Simulation summary

With r²SCAN+rVV10, we obtain for Ba3CeTh2As6 in C2/m a formation energy of -1.55 eV per atom.
With r2SCAN meta-GGA, we obtain for RbCrGeS₃ in P2₁/m a formation energy of -0.96 eV per atom.